formula  case  functional  remark  result
Co(EtCp) adsorbed on Si-terminated CoSi2(111) precovered with 16.1 Si per nm²  1.49 nm² cell  rev-vdW-DF2  this method missed its lab check on clean surfaces  formation energy (reference species: Co(s), CH<sub>4</sub>(g), H<sub>2</sub>(g)) 5.37 eV
O interstitial near the amorphous Al<sub>2</sub>O<sub>3</sub>/amorphous InGaZn<sub>4</sub>O<sub>7</sub> interface  7.0 Å into the amorphous InGaZn4O7 from interface 2, bonded to 1 In + 3 Zn at charge +2, bonded to 1 Ga + 2 In + 1 Zn at charge -2, Fermi level at the VBM of amorphous InGaZn4O7, against O2 molecules  HSE06  one site in one model; the defect moves or rebonds away from this site; not converged with the cell's size; not checked against measurements  E<sub>f</sub> (q = -2) 3.71 eV
substitutional N on the O site in amorphous In-Zn-O (In:Zn = 5:1)  O site, host d(O–In) = 2.08, 2.13, 2.17, 2.27 Å, E<sub>F</sub> = E<sub>CBM</sub>, μ = ½E(N<sub>2</sub>) and ½E(O<sub>2</sub>)  HSE06  a learned potential made the glass; not checked against measurements, and a related check on crystals missed; one site in one model  E<sub>f</sub> (q = +1) 5.42 eV; E<sub>f</sub> (q = -1) 4.32 eV
CHCHCHC adsorbed on the Rh(111) surface  -  rev-vdW-DF2  this method missed its lab check  formation energy referenced to gas-phase CH<sub>4</sub> and H<sub>2</sub> 3.70 eV
cyclo[CCHCHCHCH] adsorbed on Al/Ir-terminated IrAl(110)  -  RPBE//rev-vdW-DF2  the same calculation in rev-vdW-DF2 missed its lab check  formation energy referenced to gas-phase CH<sub>4</sub> and H<sub>2</sub> 7.21 eV
chlorine incorporated in place of oxygen in a low-density amorphous InGaZnO<sub>4</sub> network (mass density 4.75 g/cm³)  O site whose first shell was Zn (1.95, 2.00, 2.05 Å) and In (2.06 Å), electron chemical potential at the CBM, atomic chemical potentials set by ½Cl<sub>2</sub> and ½O<sub>2</sub>  HSE06  a learned potential made the glass; not checked against measurements; one site in one model; includes a lasting rearrangement of the glass  E<sub>f</sub> (q = +1) 1.43 eV; E<sub>f</sub> (q = -1) 1.72 eV
N<sub>2</sub> molecule at an interstitial site in amorphous InGaZnO with an In:Ga:Zn ratio of 3:1:1  cavity-adjacent position occupied in the 0 charge state by molecular N<sub>2</sub>, both N atoms uncoordinated by metal, ε<sub>F</sub> at the CBM, chemical potential taken from N<sub>2</sub> gas  DD-PBE0  a learned potential made the glass; not checked against measurements; without dispersion; one site in one model  E<sub>f</sub> (q = 0) 0.38 eV
SiH<sub>3</sub>SiH<sub>2</sub>(ads) on Ir(111) with an initial acetylacetonate coverage of 1.9 per nm²  1.61 nm² cell, acac: acetylacetonate  RPBE//rev-vdW-DF2  the same calculation in rev-vdW-DF2 missed its lab check on clean surfaces; an adsorbed state may be short-lived; only a state on top of the layer, and a chemisorbed one may have been missed  formation energy referenced to gas-phase SiH<sub>4</sub> and H<sub>2</sub> 1.89 eV